Calculated properties

## Mo2SSe3 [P-3m1]
GGA-PBE results
computed bandgap: 0.47 eV

## NaBiTi2O6 [C2/m]
GGA-PBE results
computed bandgap: 2.81 eV
lab value: Na0.5Bi0.5TiO3 (alloy, R3c): optical gap 3.03 eV (ceramic, direct-gap Tauc extrapolation, UV-visible Tauc plot)

## HfWTi2Si4 [Pm], -0.8% uniaxial strain along [100]
AM05 results
computed bandgap: 0.00 eV

## ZnCu [P4mm]
PW91 results
computed bandgap: 0.00 eV
lab value: ZnCu (Pm-3m): band gap 0 eV (metallic, no gap)